First-principles data

rev-vdW-DF2//r²SCAN+rVV10 predicts that the reaction 1/2 F2(g) → F(surface) on initially bare Al(110), after adsorbing 1.1 F per nm² (0.90 nm² cell) (remark: r2SCAN+rVV10 missed its lab check) has an average reaction energy from zero to this coverage of -4.34 eV.
r²SCAN+rVV10 gives the reaction H(surface) + 1/2 F2(g) → F(surface) + 1/2 H2(g) on Si0.5Ge0.5(100)-(2×1), with one H on each dimer atom, after replacing 3.3 H per nm² by F (1.23 nm² cell) (remark: this method missed its lab check on metals; one random arrangement of the alloy) an average reaction energy from zero to this coverage of -3.84 eV.